Calculated properties

* SrRh₆Ge₃Si (P6̄m2), Sb atom occupying a Si lattice site, substitution level 1/6: HSE06 electronic density of states near the Fermi level (within about 0.4 eV) 0.280 states/eV per atom
* La3Ir7Rh2 (C2/m), Co substituting for Rh, 1 in 6: r2SCAN energy of substitution 0.39 eV